Calculated properties

* HfO2: monoclinic HfO2 with 1 C and 2 F added, structure f1b87f: PBEsol net change in energy since the start -3.00 eV
* Si: the Si(001) surface with 1 As, 1 P, 1 Si and 2 H added, structure 9277b1: PBEsol net change in energy since the start -1.79 eV
* SiC: 4H-SiC with 3 O added, structure 51ecd9: PBEsol net change in energy since the start -0.08 eV
* SiO2: α-quartz with 1 N, 2 Na and 2 H added, and 1 O removed, in charge state +1, structure f29315: PBEsol net change in energy since the start -0.28 eV
* AlN: AlN with 3 H added, in charge state +1, structure b7c409: PBEsol net change in energy since the start 0.84 eV
* GaN: GaN with 1 In, 2 N and 1 Si added, and 2 Ga removed, in charge state +1, structure 960c1d: PBEsol net change in energy since the start -2.53 eV
* MoS2: monolayer MoS2 with 2 Ni and 1 Re added, and 1 Mo and 1 S removed, structure 2d9d51: PBEsol net change in energy since the start 0.04 eV
* Cu: the Cu(100) surface with 2 Cu and 1 Si added, structure d6f9d0: r2SCAN net change in energy since the start -0.61 eV